Calculated properties

c-Si, Sn–vacancy pair, charge +1, spin 1/2, about C2h symmetry, nucleus: Si with 4 Si at 2.35 to 2.36 Å, 3.89 Å from the atom with the most spin, mean of 4 alike / PBEsol on HSE06 geometries (remark: sensitive to the k-mesh; the isotropic part lacks core polarization) / ²⁹Si Fermi contact term: -5.82 MHz / anisotropic ²⁹Si hyperfine constant b (A∥ = a + 2b): -2.67 MHz